First-principles data

1. Cs2NiBr5 (I4mm), (100) surface, 7.5 Å film: DFT-r2SCAN mean NN distance 2.707 Å, film thickness t from the outermost nuclear positions 6.944 Å, shortest nearest-neighbor distance 2.362 Å
2. Sn₇Ti₁₀ (P3̄1m, no. 162): DFT-PBEsol ΔE_f -0.4 eV atom⁻¹
3. Mg₂Si (P6̄2m, no. 189), (101̄0) surface, 12.2 Å slab: DFT (LDA) electron work function 3.8 eV
4. NiO₂Rb₃ (P4₂/mnm, no. 136), (100) surface, 12.5 Å slab: DFT-r2SCAN net magnetic moment μ 0.2 μB per atom
5. AsBaTl (P3m1, no. 156), (112̄0) surface, 11.5 Å slab: optB88-vdW VBM depth below vacuum 3.7 eV
6. H2MnP2O7 (C2/c), Si substituting for P, 1 in 8: r2SCAN+rVV10 (remark: doubtful: it includes the strain energy of another functional's geometry) substitution energy E_sub -1.1 eV
7. ordered InAs₀.₇₅Sb₀.₂₅ (P1, no. 1), Ge_Sb, substitution level 1/4: DFT (LDA) (remark: doubtful: it includes the strain energy of another functional's geometry) substitution energy E_sub 0.7 eV
8. AgCRuSc₂ (P4/mmm, no. 123), Fe_Ru, substitution level 1/6: GAM electronic DOS in a window of about ±0.4 eV centered on the Fermi energy 0.599 states/eV per atom, spin polarization near E_F -8.13 %, cell spin magnetic moment 0.913 μ_B, maximum atom-resolved spin moment 1.951 μ_B
9. IrO₆PdSr₂ (P1̄, no. 2), V_Sr (q = 0), 30-atom supercell, elemental reference states: r2SCAN+D3(BJ) (remark: doubtful: it includes the strain energy of another functional's geometry) formation energy 8.3 eV
10. NbRh (P2₁/m, no. 11): PET-OMAD-S (machine-learned potential) ΔE_f -0.4 eV atom⁻¹
11. GeZr₂ (P6̄2m, no. 189): DFT-r2SCAN ΔE_f -0.8 eV atom⁻¹
12. N₂TeU₂ (P3̄m1, no. 164), V_U (q = 0), 30-atom supercell: BEEF-vdW electronic DOS in a window of about ±0.4 eV centered on the Fermi energy 1.441 states/eV per atom, spin polarization near E_F 88.13 %, cell spin magnetic moment 17.97 μ_B, maximum atom-resolved spin moment 1.867 μ_B
13. MgBeZn2Te4 (P3m1): DFT-HSE06 electron effective mass 0.16 m_0
14. Pt₃RuY₄ (P4/mmm, no. 123): DFT-PBEsol electronic DOS in a window of about ±0.4 eV centered on the Fermi energy 0.453 states/eV per atom
15. Mn₃Nb₂Ta (P4/mmm, no. 123), (110) surface, 4.3 Å slab: DFT-r2SCAN mean NN distance 2.591 Å, film thickness t from the outermost nuclear positions 2.469 Å, shortest nearest-neighbor distance 2.570 Å
16. Hf₂S (P6₃/mmc, no. 194), Sr_Hf, substitution level 1/16: rSCAN (remark: doubtful: it includes the strain energy of another functional's geometry) substitution energy E_sub 2.1 eV
17. Ag2HgO4 (I41/a): optB88-vdW theoretical E_gap 0.7 eV
18. PbTe₂ (Pa3̄, no. 205), (001) surface, 15.3 Å slab: DFT (LDA) VBM depth below vacuum 4.5 eV
19. HfMg₂O₁₀Ti₃ (Cm, no. 8): DFT-r2SCAN ΔE_f -3.3 eV atom⁻¹
20. S₂Sb₆Se₆Te (Cm, no. 8): HSE06+D3 theoretical E_gap 0.7 eV
21. AlBaF₆Li (P312, no. 149): vdW-DF-C09 electron effective mass 0.57 m_0
22. In2SnO5 (Cmcm), Pb substituting for In, 1 in 8: DFT-HSE06 theoretical largest E_g near the Fermi energy 1.905 eV, theoretical energy of the lowest unoccupied state relative to the highest occupied state 0.000 eV
23. BaGeLi₂O₄ (I4̄2m, no. 121): HSE12 theoretical largest E_g near the Fermi energy 6.183 eV, theoretical energy of the lowest unoccupied state relative to the highest occupied state 6.183 eV
24. AsIn₄PSb₂ (I4̄2m, no. 121), V_As (q = 0), 32-atom supercell, elemental reference states: DFT-HSE06 (remark: doubtful: it includes the strain energy of another functional's geometry) formation energy 3.0 eV